Simulation summary

1. BaPt2S4 (P21/m), at 600 K: r2SCAN lattice thermal conductivity κ_L 1.5 W/(m K), lattice thermal conductivity κ_l in the absence of isotopic disorder 1.5 W/(m K), lattice thermal conductivity of a polycrystal with 100 nm grains 1.2 W/(m K), phonon thermal diffusivity 0.82 mm²/s, heat capacity at constant volume (C_v) 1.78 MJ/(m³ K), specific-heat-weighted anharmonic phonon linewidth in percent of frequency 3.8